With TASK, we obtain for barium orthothiosilicate (Ba2SiS4) in Ama2 a m_h* (harmonic average over directions) of 1.454 m₀.

Calculations on AsP3Te6 in Cm with r2SCAN+D3(BJ) (remark: doubtful: the gap is so narrow that the bands may be inverted) yield a m_h* (harmonic average over directions) of 0.146 m₀.

Calculations on LiCdBiF6 in P3 with r2SCAN+D3(BJ)+SOC yield a m_h* (harmonic average over directions) of 1.673 m₀.

With PBEsol, we obtain for LuScS2F2 in Imma a m_h* (harmonic average over directions) of 0.474 m₀, a Hill-averaged shear modulus G_H of 61.07 GPa, an isotropic Young's modulus in the Voigt–Reuss–Hill (VRH) scheme of 157.3 GPa, a maximum phonon frequency at Γ (simulation cell) of 412.7 cm-1, an energy relative to the composition-weighted average of ScSF and LuSF in their P4/nmm forms of 12.80 meV per atom and an isotropic Poisson ratio (VRH) of 0.288.

With r2SCAN, we obtain for MgTlSbCl6 in P312 a m_h* (harmonic average over directions) of 2.012 m₀.

Calculations on Ca2ThTe3S in Amm2 with HLE17 (remark: doubtful) yield a m_h* (harmonic average over directions) of 2.556 m₀.

With r2SCAN+D3(BJ)-ATM+SOC, we obtain for SrGaScS4 in P4/nbm (remark: doubtful) a m_h* (harmonic average over directions) of 1.509 m₀.

Calculations on Cs2K2OI2 in I4/mmm with r2SCAN (remark: doubtful) yield a m_h* (harmonic average over directions) of 3.201 m₀.

Calculations on Lu4Te3SeS3 in C2 with r2SCAN yield a m_h* (harmonic average over directions) of 0.574 m₀.

Calculations on Li2TaNbSe6 in R3 with LAK yield a m_h* (harmonic average over directions) of 1.514 m₀.

With PBEsol, we obtain for Ca2RuH6 in Fm-3m (remark: doubtful) a m_h* (harmonic average over directions) of 8.372 m₀.

With SCAN+rVV10, we obtain for CaGeS2 in Pm a m_h* (harmonic average over directions) of 0.284 m₀.